When BMe3 adsorbed on bare C54-TiSi2(001) (associative (non-dissociative) adsorption at 0.64 nm⁻²) is calculated with rev-vdW-DF2 (remark: the thin slab distorts; the surface is metastable, as it has a lower form; a bond of the surface opens), the shortest C(adsorbate)-Ti(surface) bond length is 2.44 angstrom. When CNH/Ti5Si3(0001) with mixed Si/Ti termination is calculated with rev-vdW-DF2 (remark: the program warned about an electronic state), the shortest adsorbate-to-substrate C–Ti bond distance is 1.93 angstrom, the shortest adsorbate-to-substrate N–Ti bond distance is 2.16 angstrom, the C–N bond distance in the adsorbate is 1.34 angstrom and the N–H bond distance in the adsorbate is 1.02 angstrom. We ran rev-vdW-DF2 on CH2NH2/TiN(100) with mixed N/Ti termination and found that its shortest adsorbate-to-substrate C–Ti bond distance is 2.24 angstrom, its shortest adsorbate-to-substrate N–Ti bond distance is 2.27 angstrom, its C–H bond distance in the adsorbate is 1.10 angstrom, its C–N bond distance in the adsorbate is 1.52 angstrom and its N–H bond distance in the adsorbate is 1.02 angstrom. We ran r2SCAN+rVV10 on ZrCp(NMe2)3 adsorbed on bare Ti(0001) (associative (non-dissociative) adsorption at 0.84 nm⁻²) (remark: the slab's magnetism is unchecked; the slab's magnetism is probably much exaggerated; at best metastable, as a reacted form is lower in r2SCAN+rVV10) and found that its shortest C(adsorbate)-Ti(surface) bond length is 2.08 angstrom, its largest adsorption-induced change in C-C bond length is 0.135 angstrom, its largest change in zirconium-carbon bond length on adsorption is 0.096 angstrom and its largest change in carbon-hydrogen bond length on adsorption is 0.027 angstrom.